Calculated properties

With LDA on r2SCAN+rVV10 geometries, we obtain for the (010) 180° domain wall in orthorhombic Pca21 HfO2 (+2% biaxial strain across the polar axis, wall with polar layers in register and the tetragonal pattern reversed (locally Pbca)) (remark: not checked against measurements) a domain-wall energy of -6.3 mJ/m² and a barrier per unit wall area for the whole wall to advance one step, oxygen through the cation plane of 253.9 mJ/m². Calculations on the (100) 180° domain wall in orthorhombic Pca21 ZrO2 (with the tetragonal pattern reversed and the polar layers in register, strained across the polar axis by 0% along a and -3% along b) with r²SCAN (remark: not checked against measurements) yield a domain-wall energy of 172.1 mJ/m², a barrier per unit wall area for the whole wall to advance one step, oxygen through the cation plane of 31.2 mJ/m² and a wall polarization change ΔP, with oxygen crossing the cation layer of 129.9 μC cm⁻². Calculations on the (010) 180° domain wall in orthorhombic Pca21 Hf0.5Zr0.5O2 (with the tetragonal pattern reversed and the polar layers in register, which is locally Pbca, cations ordered in planes that alternate along c, at +1% biaxial strain across the polar axis) with r²SCAN (remark: not checked against measurements) yield a domain-wall energy of 5.1 mJ/m², a barrier to translate the whole wall by one step with each O remaining in its original cation tetrahedron of 567.5 mJ/m² and a ΔP across the domain wall with O confined to its cation tetrahedron of 95.7 μC cm⁻².